orthorhombic MoO2F2 [Pmc2_1, orthorhombic] / r2SCAN+rVV10 / shortest Mo–O bond length 1.71 Å / shortest Mo–F bond length 1.84 Å